{"compound": "TiAu6In", "space_group": "C2/m, no. 12", "method": "DFT (PBEsol)", "N(E) within ~0.2 eV of E_F [states/eV per atom]": 0.338}
{"compound": "C40 TaSi2", "space_group": "P6422, no. 181", "system": "-1% [11-20] uniaxial strain", "method": "DFT (PBEsol)", "N(E) within ~0.2 eV of E_F [states/eV per atom]": 0.375, "total energy per atom referenced to zero strain [meV per atom]": 1.742, "uniaxial stress σ (positive in tension) [GPa]": -3.728}
{"compound": "fcc Ir", "space_group": "Fm-3m", "system": "+3% biaxial strain in the (110) plane, other dimensions held", "method": "rMS-RPBEl", "N(E) within ~0.2 eV of E_F [states/eV per atom]": 0.973, "mean magnitude of the group velocity on the Fermi surface [10⁵ m/s]": 7.419, "total energy per atom referenced to zero strain [meV per atom]": 68.75, "mean in-plane stress (negative in compression) [GPa]": 24.25}
{"compound": "Co2Pt", "space_group": "Cmcm", "system": "-3.6% uniaxial strain along [100]", "method": "MS-PBEl", "N(E) within ~0.2 eV of E_F [states/eV per atom]": 0.690, "spin polarisation near the Fermi level [%]": -61.05, "highest spin moment of any atom [μB]": 1.909}
{"compound": "PtAu2Fe4", "space_group": "Cmmm, no. 65", "method": "DFT (PBEsol)", "N(E) within ~0.2 eV of E_F [states/eV per atom]": 0.844, "spin polarisation near the Fermi level [%]": -59.61, "highest spin moment of any atom [μB]": 2.650}
{"compound": "RaN2", "space_group": "C2/c, no. 15", "system": "(010)-plane biaxial strain: -0.75%", "method": "hybrid DFT (HSE06)", "N(E) within ~0.2 eV of E_F [states/eV per atom]": 0.316}
{"compound": "TiFePt2", "space_group": "I4/mmm, no. 139", "method": "DFT (PBEsol)", "N(E) within ~0.2 eV of E_F [states/eV per atom]": 0.605, "mean magnitude of the group velocity on the Fermi surface [10⁵ m/s]": 4.129, "spin polarisation near the Fermi level [%]": -30.91, "polycrystalline shear modulus in the Voigt-Reuss-Hill approximation [GPa]": 121.9, "isotropic Young's modulus in the Voigt–Reuss–Hill (VRH) scheme [GPa]": 311.2, "elastic tensor component C11 [GPa]": 333.7}
{"compound": "MnBiO3", "space_group": "Pm-3m, no. 221", "measured": "MnBiO3 (monoclinic perovskite, C2): ordered moment = 3.2 μB (for Mn, 20 K, neutron powder diffraction)", "method": "DFT (PBEsol)", "N(E) within ~0.2 eV of E_F [states/eV per atom]": 0.282, "spin polarisation near the Fermi level [%]": -22.45, "highest spin moment of any atom [μB]": 3.028}
{"compound": "BaCu2Ga", "space_group": "R-3m, no. 166", "method": "vdW-DF-C09", "N(E) within ~0.2 eV of E_F [states/eV per atom]": 0.514, "mean magnitude of the group velocity on the Fermi surface [10⁵ m/s]": 5.666}
{"compound": "infinite-layer SrCuO2", "space_group": "P4/mmm", "system": "-3.6% biaxial strain in the (100) plane, other dimensions held", "method": "DFT-LDA", "N(E) within ~0.2 eV of E_F [states/eV per atom]": 0.167, "mean magnitude of the group velocity on the Fermi surface [10⁵ m/s]": 6.982, "total energy per atom referenced to zero strain [meV per atom]": 36.14, "mean in-plane stress (negative in compression) [GPa]": -13.76}
{"compound": "TaCo4Cu", "space_group": "F-43m, no. 216", "system": "(001)-plane biaxial strain: +4.5%", "method": "DFT-LDA", "N(E) within ~0.2 eV of E_F [states/eV per atom]": 1.365, "spin polarisation near the Fermi level [%]": -54.71, "highest spin moment of any atom [μB]": 0.874}
{"compound": "K2TaAlO6", "space_group": "Fm-3m", "method": "DFT-LDA", "N(E) within ~0.2 eV of E_F [states/eV per atom]": 0.593}
{"compound": "AgInGa5", "space_group": "P4/mmm, no. 123", "method": "DFT-LDA", "N(E) within ~0.2 eV of E_F [states/eV per atom]": 0.391}
{"compound": "Fe3Al4", "space_group": "I4/mmm", "method": "SOGGA", "N(E) within ~0.2 eV of E_F [states/eV per atom]": 0.395, "spin polarisation near the Fermi level [%]": 30.62, "highest spin moment of any atom [μB]": 1.796}
{"compound": "CoAg2Cu2Al5", "space_group": "Cm, no. 8", "method": "HSE03", "N(E) within ~0.2 eV of E_F [states/eV per atom]": 0.234}
{"compound": "Pb", "space_group": "Pm-3n, no. 223", "method": "DFT (r2SCAN)", "remark": "doubtful: the k-mesh, or the interpolation on it, may be too coarse", "N(E) within ~0.2 eV of E_F [states/eV per atom]": 0.623}
{"compound": "OsPt6Ni", "space_group": "P4/mmm, no. 123", "method": "HISS", "N(E) within ~0.2 eV of E_F [states/eV per atom]": 0.362, "spin polarisation near the Fermi level [%]": -10.21, "highest spin moment of any atom [μB]": 2.389}
{"compound": "Zr3S2Se2Te2", "space_group": "P-3m1, no. 164", "method": "BEEF-vdW", "N(E) within ~0.2 eV of E_F [states/eV per atom]": 0.222}
{"compound": "Gd2B3C2", "space_group": "Cmmm", "system": "+1.5% uniaxial strain along [001], other dimensions held", "method": "HSEsol", "N(E) within ~0.2 eV of E_F [states/eV per atom]": 0.220, "spin polarisation near the Fermi level [%]": 11.49, "highest spin moment of any atom [μB]": 7.066}
{"compound": "FePdNi", "space_group": "P-6m2, no. 187", "method": "AM05", "N(E) within ~0.2 eV of E_F [states/eV per atom]": 0.842, "mean magnitude of the group velocity on the Fermi surface [10⁵ m/s]": 3.250, "spin polarisation near the Fermi level [%]": -66.55, "highest spin moment of any atom [μB]": 2.874}
{"compound": "MoPt3", "space_group": "Pmmm", "method": "r2SCAN+SOC", "N(E) within ~0.2 eV of E_F [states/eV per atom]": 0.694, "mean magnitude of the group velocity on the Fermi surface [10⁵ m/s]": 5.186, "structural energy difference relative to the Pmmn form [meV per atom]": 30.27}
{"compound": "Hf", "space_group": "Fm-3m, no. 225", "method": "WC", "N(E) within ~0.2 eV of E_F [states/eV per atom]": 1.486, "mean magnitude of the group velocity on the Fermi surface [10⁵ m/s]": 4.575}
{"compound": "PdGeSi", "space_group": "P4/nmm, no. 129", "method": "DFT (PBEsol)", "N(E) within ~0.2 eV of E_F [states/eV per atom]": 0.324}
{"compound": "Co2FeB2", "space_group": "P4/mbm, no. 127", "method": "LAK", "remark": "doubtful: it relaxed to a cell whose proportions differ from the given one's by over 8%", "N(E) within ~0.2 eV of E_F [states/eV per atom]": 0.374, "spin polarisation near the Fermi level [%]": -52.73, "highest spin moment of any atom [μB]": 2.874}
{"compound": "PbSi2C2", "space_group": "R3m", "method": "DFT-LDA", "N(E) within ~0.2 eV of E_F [states/eV per atom]": 0.204}
{"compound": "Rh2Ni3", "space_group": "Immm", "method": "BEEF-vdW", "N(E) within ~0.2 eV of E_F [states/eV per atom]": 1.688, "spin polarisation near the Fermi level [%]": -15.12, "highest spin moment of any atom [μB]": 0.661}
{"compound": "YCo2In", "space_group": "Pmma, no. 51", "method": "DFT (r2SCAN)", "N(E) within ~0.2 eV of E_F [states/eV per atom]": 0.679, "spin polarisation near the Fermi level [%]": -30.08, "highest spin moment of any atom [μB]": 1.849}
{"compound": "Ru4Co2PdNi", "space_group": "Amm2, no. 38", "method": "DFT (r2SCAN)", "N(E) within ~0.2 eV of E_F [states/eV per atom]": 0.986, "spin polarisation near the Fermi level [%]": 8.61, "polycrystalline shear modulus in the Voigt-Reuss-Hill approximation [GPa]": 112.8, "isotropic Young's modulus in the Voigt–Reuss–Hill (VRH) scheme [GPa]": 293.9, "highest spin moment of any atom [μB]": 1.851, "Poisson's ratio (Voigt–Reuss–Hill average)": 0.303}
{"compound": "Mg2LaSmCu4", "space_group": "P-6m2, no. 187", "method": "hybrid DFT (HSE06)", "N(E) within ~0.2 eV of E_F [states/eV per atom]": 0.523, "spin polarisation near the Fermi level [%]": 18.57, "highest spin moment of any atom [μB]": 5.708}
{"compound": "TiSb", "space_group": "P213, no. 198", "method": "DFT (r2SCAN)", "N(E) within ~0.2 eV of E_F [states/eV per atom]": 0.509, "polycrystalline shear modulus in the Voigt-Reuss-Hill approximation [GPa]": 58.88, "isotropic Young's modulus in the Voigt–Reuss–Hill (VRH) scheme [GPa]": 150.1, "elastic tensor component C11 [GPa]": 213.0, "elastic tensor component C12 [GPa]": 59.98, "elastic tensor component C44 [GPa]": 49.37}
{"compound": "hexagonal W2N3", "system": "6 GPa", "method": "r2SCAN+D3(BJ)-ATM+SOC", "N(E) within ~0.2 eV of E_F [states/eV per atom]": 0.359}
{"compound": "Ca2Ir4ZnGe3", "space_group": "P-4m2, no. 115", "method": "DFT (PBEsol)", "N(E) within ~0.2 eV of E_F [states/eV per atom]": 0.348, "polycrystalline shear modulus in the Voigt-Reuss-Hill approximation [GPa]": 44.49, "isotropic Young's modulus in the Voigt–Reuss–Hill (VRH) scheme [GPa]": 121.3, "elastic tensor component C11 [GPa]": 203.0, "elastic tensor component C12 [GPa]": 102.0, "elastic tensor component C13 [GPa]": 130.1}